{"formula": "La2Mn2O3Se2", "sg": "I4/mmm", "case": "spins alternating (101) planes", "xc": "GGA-PBE", "theoretical density [g cm⁻³]": 6.074, "average nearest-neighbour interatomic distance [Å]": 2.366}
{"formula": "ScB5As6", "sg": "Amm2", "xc": "rev-vdW-DF2", "theoretical density [g cm⁻³]": 4.717, "average nearest-neighbour interatomic distance [Å]": 2.045, "unit-cell edge length a [Å]": 5.114, "cell parameter along the b axis [Å]": 3.421, "unit cell dimension c [Å]": 22.07, "average Sc-site bond length (3 nearest neighbors) [Å]": 2.628}
{"formula": "ZrN", "sg": "P6₃/mmc, hexagonal", "case": "input structure: wurtzite (B4)", "xc": "GGA-PBEsol", "theoretical density [g cm⁻³]": 6.307, "average nearest-neighbour interatomic distance [Å]": 2.165, "unit-cell edge length a [Å]": 3.750, "unit cell dimension c [Å]": 4.551, "shortest interatomic distance involving Zr [Å]": 2.165, "lab value": "ZrN (cubic, Fm-3m): density = 7.09 g/cm³ (298 K)"}
{"formula": "SrCaTi₂O₆", "sg": "Imm2, orthorhombic", "xc": "r²SCAN", "theoretical density [g cm⁻³]": 4.559, "average nearest-neighbour interatomic distance [Å]": 2.039, "unit-cell edge length a [Å]": 5.482, "cell parameter along the b axis [Å]": 7.711, "unit cell dimension c [Å]": 5.505, "average Ti-site bond length (6 nearest neighbors) [Å]": 1.960}
{"formula": "gamma''-FeN", "case": "-0.8% strain applied along the [110] axis", "xc": "GGA-PBEsol", "theoretical density [g cm⁻³]": 6.389, "average nearest-neighbour interatomic distance [Å]": 1.805, "shortest center-to-vertex distance in the Fe coordination polyhedron [Å]": 1.805, "longest Fe bond length in the first coordination shell [Å]": 1.808, "average strain perpendicular to the loading direction [%]": 0.298}
{"formula": "Pb₂HfTiO₆", "sg": "P4mm, tetragonal", "xc": "GGA-PBEsol", "theoretical density [g cm⁻³]": 9.215, "average nearest-neighbour interatomic distance [Å]": 2.045, "unit-cell edge length a [Å]": 5.631, "unit cell dimension c [Å]": 4.187, "shortest interatomic distance involving Pb [Å]": 2.537}
{"formula": "SiGeS₄", "sg": "P2₁, monoclinic", "xc": "GGA-PBE", "theoretical density [g cm⁻³]": 2.504, "average nearest-neighbour interatomic distance [Å]": 2.163, "unit-cell edge length a [Å]": 5.796, "cell parameter along the b axis [Å]": 10.07, "unit cell dimension c [Å]": 5.947, "cell angle beta (conventional cell) [deg]": 119.0}
{"formula": "LiOH", "sg": "R3m", "xc": "PBE+D3(BJ)", "theoretical density [g cm⁻³]": 1.775, "average nearest-neighbour interatomic distance [Å]": 1.299, "unit-cell edge length a [Å]": 3.387, "unit cell dimension c [Å]": 6.765, "shortest interatomic distance involving Li [Å]": 1.944, "lab value": "LiOH (tetragonal, P4/nmm): density = 1.46 g/cm³ (298 K)"}